Calculated properties

According to r2SCAN-D4//ωB97X-D3(BJ), the gas-phase dissociative ionization e⁻ + SeMe(OtBu) → Se(OtBu) + CH3⁺ + 2 e⁻ (remark: not checked against measurements) has a thermodynamic energy threshold E_thr at 0 K of 12.45 eV.

At the CCSD(T)//ωB97X-D3(BJ) level, the gas-phase dissociative ionization e⁻ + Al(EtCp)Me → AlMe + EtCp⁺ + 2 e⁻ (remark: not checked against measurements; a ground state's spin is unsure) shows a thermodynamic energy threshold E_thr at 0 K of 9.94 eV.

According to B2GP-PLYP-D3(BJ)//ωB97X-D3(BJ), dissociative electron attachment to gas-phase WOCl4(py) yielding WOCl4⁻ and pyridine (py: pyridine) (remark: not checked against measurements) has a thermodynamic energy threshold E_thr at 0 K of -2.33 eV.

According to B2GP-PLYP-D3(BJ)//ωB97X-D3(BJ), the gas-phase dissociative electron attachment e⁻ + Ge(NH2)(dmamp) → Ge(dmamp)⁻ (rearranged) + NH2 (dmamp: 1-dimethylamino-2-methyl-2-propoxo) (remark: not checked against measurements) has a thermodynamic energy threshold E_thr at 0 K of 3.42 eV.